Calculated properties

r2SCAN predicts that La2Al7 [P-3m1] has a G of 47 GPa and a tensile modulus of 116 GPa.

r2SCAN predicts that AgAsSe [Pnma] has a G of 10.6 GPa and a tensile modulus of 30 GPa.

r2SCAN gives Ti2PdCu2 [P4/nmm] a G of 68 GPa and a tensile modulus of 177 GPa.

r2SCAN gives Co6Si2B [P-62m] a G of 100 GPa and a tensile modulus of 263 GPa.